DFT results

VSSe (P63mc), 2D sheet, 2L by PW91 -> DOS near EF (about ±0.2 eV) 0.821 states/eV per atom
tantalum diarsenide (C2/m), neutral As vacancy (5-fold site), in-plane strain: -0.8% biaxial, plane: (010), cell size: 36 atoms, μ_As at the As-rich limit by DFT-PBEsol -> defect formation energy 3.18 eV
GeSb2SeTe3, Te-site P (next to 3 Ge and 3 Sb) in a sheet, site fraction 1/12 by DFT-PBEsol -> theoretical largest Eg near the Fermi energy 0.347 eV, theoretical occupied-unoccupied gap 0.000 eV
B2 YRh (Pm-3m), (110) surface, 9.6 Å film by PET-MAD-S 1.6 (machine-learned potential) -> surface energy σ 1.39 J/m^2
Mg2C2O3Se3 (C2), O-site F (3-fold site), site fraction 1/9 by DFT (LDA) -> total spin moment per cell 1 μB, maximum local spin moment 0.738 μB
MoWS3Te (Imm2), neutral W-on-Mo antisite (site 2 of 2), 24 atoms/cell by DFT (LDA) -> theoretical largest Eg near the Fermi energy 0.229 eV, theoretical occupied-unoccupied gap 0.229 eV
Ti3ScN4 (Pm-3m) by DFT-PBE -> a-axis lattice constant 4.311 Å
AlIrY (Imma), Al-site Zn, x_Zn = 25% by DFT-PBEsol -> a-axis lattice constant 5.264 Å, length of lattice vector b 5.617 Å, c lattice constant 7.219 Å, average distance from the impurity site to the 6 nearest atoms 2.666 Å, relative change in mean atomic volume -0.610 %
Al3Y2As2, slab model of the (001) surface, about 14 Å thick, orientation given in the ordered crystal's axes, with bismuth in place of the outermost arsenic by DFT-PBEsol -> average nearest-neighbour interatomic distance 2.797 Å, thickness between the outermost atoms 13.06 Å, nearest-neighbour separation between a substitutional atom and the host film 2.927 Å
cubic strontium disilicide(0 0 1), film thickness 6.5 Å by DFT (r2SCAN) -> surface energy σ 0.92 J/m^2
NiAsP (Pca21) by MACE-MPA-0 (machine-learned potential) -> polycrystalline shear modulus in the Voigt-Reuss-Hill approximation 55.03 GPa, VRH Young's modulus 145.0 GPa
ScGe2SbTe5 (P3m1), I substituting for Te (next to 3 Sb), 5% I by rev-vdW-DF2 -> theoretical largest Eg near the Fermi energy 0.382 eV, theoretical occupied-unoccupied gap 0.000 eV
Al2AsSb (R3m), neutral H interstitial, 28-atom cell, from the pure elements by r2SCAN+rVV10 (remark: doubtful: it includes the strain energy of another functional's geometry) -> defect formation energy 1.48 eV
VTiHf2O8 (C222) by DFT-PBEsol (remark: doubtful: the cell and its end members may not have kept one structure) -> enthalpy of mixing ΔH_mix from the C222 end members Ti3VO8 and Hf3VO8 11.04 meV atom⁻¹
molybdenum monocarbide(1 1 0) (F-43m), film thickness 9.9 Å by PET-OMat-S (machine-learned potential) -> surface energy σ 1.44 J/m^2
MgCdZn2O4 (Amm2), (010) surface, 4.0 Å film by DFT (r2SCAN) -> theoretical Eg 0.00 eV